{"compound": "Rh4BiP3S4", "space_group": "P1", "system": "P1 order with 42% unlike pairs", "method": "MS0", "hole mass (harmonic mean over directions) [m_e]": 0.505}
{"compound": "C₈H₇BrO₂", "space_group": "P-1, no. 2", "system": "at 2 GPa", "method": "r²SCAN+D3(BJ)", "remark": "doubtful", "hole mass (harmonic mean over directions) [m_e]": 2.346}
{"compound": "CsCuSe", "space_group": "Cmcm", "method": "r2SCAN", "hole mass (harmonic mean over directions) [m_e]": 0.598, "shear modulus (Hill average) [GPa]": 5.90, "Young's modulus (Hill average) [GPa]": 15.74, "Poisson's ratio (Hill average)": 0.334, "longitudinal speed of sound in a polycrystal [km/s]": 2.393}
{"compound": "C18H12N4", "space_group": "P-1", "method": "r²SCAN+D3(BJ)", "remark": "doubtful", "hole mass (harmonic mean over directions) [m_e]": 0.780}
{"compound": "Si₂HCl₅", "space_group": "P2₁/c, no. 14", "system": "at 1.5 GPa", "method": "vdW-DF2", "hole mass (harmonic mean over directions) [m_e]": 2.371}
{"compound": "Sc₆WO₁₂", "space_group": "R-3, no. 148", "system": "at 1.5 GPa", "method": "PBEsol", "hole mass (harmonic mean over directions) [m_e]": 1.112}
{"compound": "BeZn3Se4", "space_group": "P-43m", "method": "r2SCAN", "hole mass (harmonic mean over directions) [m_e]": 0.344}
{"compound": "C₄H₅N₃O₅", "space_group": "P-1, no. 2", "system": "at 2 GPa", "method": "HISS", "remark": "doubtful", "hole mass (harmonic mean over directions) [m_e]": 2.684}
{"compound": "Mg3Zn3P4", "space_group": "P-43m", "method": "PBEsol", "hole mass (harmonic mean over directions) [m_e]": 0.248}
{"compound": "In₂TeSe", "space_group": "P6₃mc, no. 186", "method": "mTASK", "hole mass (harmonic mean over directions) [m_e]": 0.360}
{"compound": "W3Se3S2Te", "space_group": "Cm", "system": "+6.75% shear strain between [100] and [010]", "method": "vdW-DF-cx", "hole mass (harmonic mean over directions) [m_e]": 0.866}
{"compound": "Li2TlAsS4", "space_group": "I-42m", "system": "+1.5% biaxial strain in the (100) plane", "method": "r2SCAN", "remark": "doubtful", "hole mass (harmonic mean over directions) [m_e]": 0.741}
{"compound": "wurtzite CdTe", "space_group": "P6₃mc, no. 186", "system": "+3% shear strain between [0001] and [11-20]", "method": "r2SCAN", "hole mass (harmonic mean over directions) [m_e]": 0.240, "energy relative to the unstrained cell [meV/atom]": 1.162, "shear stress [GPa]": 0.347, "experiment": "unstrained CdTe (zincblende, F-43m): hole mass 0.66 m_e (77 K)"}
{"compound": "PbSnSSe", "space_group": "Pmm2", "method": "rVV10", "remark": "doubtful", "hole mass (harmonic mean over directions) [m_e]": 0.226}
{"compound": "hexagonal WO₃", "space_group": "P6/mmm, no. 191", "method": "SOGGA", "remark": "doubtful", "hole mass (harmonic mean over directions) [m_e]": 1.854}
{"compound": "Ga7AlSe5S3", "space_group": "P3m1", "system": "+2.25% shear strain between [1-100] and [11-20]", "method": "rev-vdW-DF2", "hole mass (harmonic mean over directions) [m_e]": 0.300, "energy relative to the unstrained cell [meV/atom]": 1.367, "shear stress [GPa]": 0.815}
{"compound": "La₂SnBr₂", "space_group": "R-3m, no. 166", "method": "optPBE-vdW", "hole mass (harmonic mean over directions) [m_e]": 0.721, "shear modulus (Hill average) [GPa]": 11.47, "Young's modulus (Hill average) [GPa]": 29.18, "elastic constant C11 [GPa]": 55.36, "elastic constant C12 [GPa]": 16.80}
{"compound": "YScGa2N4", "space_group": "R3m", "method": "r2SCAN", "hole mass (harmonic mean over directions) [m_e]": 0.621}
{"compound": "RbMgCuTe2", "space_group": "I-4m2", "system": "+1% uniaxial strain along [110]", "method": "PBEsol", "remark": "doubtful", "hole mass (harmonic mean over directions) [m_e]": 0.482}
{"compound": "Mg₂SnGeP₄", "space_group": "I-4, no. 82", "method": "TASK", "hole mass (harmonic mean over directions) [m_e]": 0.402}
{"compound": "C₆H₁₈AlCl₃N₂", "space_group": "Pnma, no. 62", "system": "+2% uniaxial strain along [100]", "method": "r²SCAN+D4", "remark": "doubtful", "hole mass (harmonic mean over directions) [m_e]": 3.170}
{"compound": "Mo3WTe8", "space_group": "Imm2", "system": "+0.75% biaxial strain in the (010) plane", "method": "MS2", "hole mass (harmonic mean over directions) [m_e]": 1.378}
{"compound": "Na3ReO4", "space_group": "Imm2", "method": "TASK", "remark": "doubtful", "hole mass (harmonic mean over directions) [m_e]": 2.305}
{"compound": "TlHBr₂", "space_group": "I4/mcm, no. 140", "system": "+4.5% shear strain between [110] and [001]", "method": "r2SCAN", "hole mass (harmonic mean over directions) [m_e]": 0.614, "energy relative to the unstrained cell [meV/atom]": 1.072, "shear stress [GPa]": 0.274}
{"compound": "Ca4H6BrCl", "space_group": "C2/m", "system": "+3% uniaxial strain along [010]", "method": "MS0", "hole mass (harmonic mean over directions) [m_e]": 0.315}
{"compound": "Na₅HF₄", "space_group": "C2/m, no. 12", "method": "r2SCAN", "remark": "doubtful", "hole mass (harmonic mean over directions) [m_e]": 3.244}
{"compound": "PbSrPBr", "space_group": "R3m, no. 160", "method": "vdW-DF-cx", "hole mass (harmonic mean over directions) [m_e]": 0.734}
{"compound": "C6H10O6", "space_group": "C2", "system": "at 6 GPa", "method": "r²SCAN+D3(BJ)", "hole mass (harmonic mean over directions) [m_e]": 1.861}
{"compound": "Cu₂SrSe₂", "space_group": "P-3m1, no. 164", "method": "TASK", "hole mass (harmonic mean over directions) [m_e]": 0.373}
{"compound": "C₂₆H₁₆Te₂", "space_group": "P2₁/c, no. 14", "method": "rVV10", "hole mass (harmonic mean over directions) [m_e]": 2.210, "shear modulus (Hill average) [GPa]": 4.93, "Young's modulus (Hill average) [GPa]": 13.35, "Poisson's ratio (Hill average)": 0.353}
{"compound": "CdI3", "space_group": "C2", "method": "mBEEF", "hole mass (harmonic mean over directions) [m_e]": 1.622, "median energy of the optical transitions [eV]": 5.324}
{"compound": "Pb₂SSe", "system": "two-dimensional structure, -1.6% biaxial strain in its plane", "method": "LDA", "remark": "doubtful", "hole mass (harmonic mean over directions) [m_e]": 0.129, "energy relative to the unstrained cell [meV/atom]": 7.185, "mean in-plane stress, positive in tension [N/m]": -1.617}